the gas-phase dissociation GeCl2I → GeCl2 + I by CCSD(T)//ωB97X-D3(BJ) (remark: not checked against measurements) → dissociation energy at 0 K 0.71 eV
dissociation of CuClBr into CuCl and Br in the gas phase by B2GP-PLYP-D3(BJ)//ωB97X-D3(BJ) (remark: not checked against measurements; the double hybrid and the other functionals disagree) → dissociation energy at 0 K 1.35 eV
gas-phase dissociation GaCl(NMe3) → Ga(NMe3) + Cl by B2GP-PLYP-D3(BJ)//ωB97X-D3(BJ) (remark: not checked against measurements) → dissociation energy at 0 K 4.81 eV
gas-phase dissociation Et2S2 → CH3CH2S + CH3CH2S, parent molecule: diethyl disulfide by r2SCAN-D4//ωB97X-D3(BJ) (remark: not checked against measurements) → dissociation energy at 0 K 2.68 eV
dissociation of SiF(OH)2 into Si(OH)2 and F in the gas phase by B2GP-PLYP-D3(BJ)//ωB97X-D3(BJ) (remark: not checked against measurements) → dissociation energy at 0 K 4.56 eV
gas-phase dissociation Ru(allyl)2 → Ru(allyl) + allyl by r2SCAN-D4//ωB97X-D3(BJ) (remark: not checked against measurements; a ground state's spin is unsure) → dissociation energy at 0 K 3.15 eV
dissociation of SiH3F into SiH2F and H in the gas phase by ωB97M-V//ωB97X-D3(BJ) (remark: not checked against measurements) → dissociation energy at 0 K 4.01 eV
the gas-phase dissociation RhCp(CO)(NMe3) → RhCp(NMe3) + CO by r2SCAN-D4//ωB97X-D3(BJ) (remark: not checked against measurements) → dissociation energy at 0 K 2.53 eV
the gas-phase dissociation PHBr2 → PHBr + Br by ωB97M-V//ωB97X-D3(BJ) (remark: not checked against measurements) → dissociation energy at 0 K 2.64 eV
the gas-phase dissociation InEt2Cl → InEtCl + C2H5 by B2GP-PLYP-D3(BJ)//ωB97X-D3(BJ) (remark: not checked against measurements) → dissociation energy at 0 K 2.32 eV
the gas-phase dissociation SiMe2 → SiMe + CH3 by B2GP-PLYP-D3(BJ)//ωB97X-D3(BJ) (remark: not checked against measurements) → dissociation energy at 0 K 3.06 eV
gas-phase dissociation LiCp → Li + Cp by CCSD(T)//ωB97X-D3(BJ) (remark: not checked against measurements) → dissociation energy at 0 K 3.69 eV
gas-phase dissociation InCl2(OPh) → InCl2 + OPh by r2SCAN-D4//ωB97X-D3(BJ) (remark: not checked against measurements) → dissociation energy at 0 K 2.02 eV
the gas-phase dissociation SiHMe(OEt) → SiH(OEt) + CH3 by PBE0-D3(BJ)//ωB97X-D3(BJ) (remark: not checked against measurements) → dissociation energy at 0 K 2.38 eV
gas-phase dissociation SnMe2(NMe2) → SnMe2 + NMe2 by B2GP-PLYP-D3(BJ)//ωB97X-D3(BJ) (remark: not checked against measurements) → dissociation energy at 0 K 1.58 eV
gas-phase dissociation TeCl(NHMe) → TeCl + NHMe by r2SCAN-D4//ωB97X-D3(BJ) (remark: not checked against measurements) → dissociation energy at 0 K 2.02 eV